Simulation summary

| Compound | Space group | Method | Result |
|---|---|---|---|
| triclinic Cs3Cu4Mn(SO4)8 | P1 | r2SCAN+U | μ_0M_s 0.20 T |
| (11-1)-oriented monoclinic HfTa11Si24 surface | C2 | DFT-r2SCAN | E_surf 2.14 J m-2 |